{"formula": "Pb₂SSe", "sg": "R-3m", "xc": "r²SCAN", "volume [Å³/atom]": 28}